Mg2PbP2 (P-3m1) by PBEsol's harmonic phonons -> band gap shift due to zero-point motion in a fixed cell -34 meV, phonon-induced band gap shift at room temperature excluding thermal expansion -64 meV